At the transition-state theory on rev-vdW-DF2//r2SCAN+rVV10 level, the reaction Mo(cht)(CO)2* + H2 → Mo(cht)(CO)(H2)* + CO (with further changes of bonds) on product state of Mo(cht)(CO)3 → Mo(cht)(CO)2* + CO on amorphous HfO2 with 6.7 OH per nm² (1.19 nm² cell, gas at 10 Pa) (remark: not checked against measurements; a higher saddle may lie on the way; a lower path may exist; one patch of a glass that a learned potential made; the precursor's own reaction is doubtful; the reference surface relaxed to a lower form; the surface rearranged as it relaxed; with estimated vibrations) shows a log10 of the rate constant of the reaction from the adsorbed state in s⁻¹ (250 °C) of -14.3.
According to transition-state theory on rev-vdW-DF2//r2SCAN+rVV10, the reaction Hf(NMe2)4 → Hf(NMe2)3* + NMe2* (Hf(NMe2)4 = tetrakis(dimethylamido)hafnium) at a full inhibitor layer of aniline (bound by aniline → C6H6N* + ½ H2; 2.7 per nm²) on bare W(110) (1.48 nm² cell, gas at 10 Pa) (remark: not checked against measurements; the inhibitors move aside, over an unknown barrier; with estimated vibrations) has a log10 of the rate constant of the reaction from the adsorbed state in s⁻¹ (250 °C) of -8.6.